{"formula": "F5LaRb2", "sg": "Pnma", "xc": "PBE0", "energy for water vapour to drive off HF [eV per HF]": 0.97}
{"formula": "Cs2F5La", "sg": "Pnma", "xc": "PBE0", "remark": "the crystal is unstable", "energy for water vapour to drive off HF [eV per HF]": 0.88}